First-principles data

compound  space group  theory  calculated E_gap [eV]
orthorhombic FrCuCl₂  Cmcm  HSE06  3.59
Ti2O3F  Pmn21  HSE06  0.00
monoclinic Ca₃In₈  C2/m  r2SCAN  0.00
triclinic C₁₃H₉ClN₂O₄  P-1  HSE06  3.21
orthorhombic V₃CrRu₄  Pmmm  r2SCAN  0.00
C4H8N2NiO6  P21/c  HSE06  5.65
tetragonal Ag₂CuInS₄  I-4  HSE06  0.00
monoclinic InGaSe₃  P2₁/m  HSE06  1.89
monoclinic Ag₂Bi₂NpS₆  C2/m  HSE06  1.54
rhombohedral CsLiTl₂Br₈  R32  HSE06  2.76
RbF·H2O  Pnma  HSE06  7.50
CaCu3Sn4O12  Im-3  HSE06  3.16
LaCuSnSe3  Pnma  r2SCAN  1.09
tetragonal TlCl₂  I4₁/a  HSE06  2.97
α-CsSO₂F  -  HSE06  6.18
K2WBr6  I4/m  HSE06  1.26